Simulation summary

## InGaZnO4 in the amorphous state, H atom (neighbours Zn at 1.65 Å (which has 3 O), Zn at 1.82 Å (3 O); nearest O at 2.68 and 2.74 Å) at an O vacancy holding one H (charge 0; as H on metal; the missing O was bonded to 1 In and 3 Zn; nearest metals Zn at 1.7 Å, Zn at 1.9 Å, Zn at 2.6 Å, In at 2.7 Å and Ga at 3.2 Å)
HSE06 on r²SCAN geometries results
remark: not checked against measurements; a learned potential made the glass; this form is never the stable one in HSE06
isotropic ¹H hyperfine coupling: 3.6 MHz
principal ¹H hyperfine value (smallest in size): 2.5 MHz
principal ¹H hyperfine value (middle in size): 2.8 MHz
principal ¹H hyperfine value (largest in size): 5.6 MHz